Simulation summary

r2SCAN+rVV10 gives the band of the antisymmetric N-H stretch of weakly hydrogen-bonded NH2 bonded to Si (4 modes per cell) at the reacting site before the step N-H* + Hf(MeCp)2Me(OMe) → N-Hf(MeCp)2(OMe)* + CH4 on β-Si3N4(0001) with NH2 and NH coverages of 6.0 and 6.0 nm⁻² (simulation cell of 1.5 nm²) (remark: such values missed their lab check in r2SCAN+rVV10; rough for a hydrogen-bonded group) a Morse-corrected vibrational frequency of 3441 cm^-1.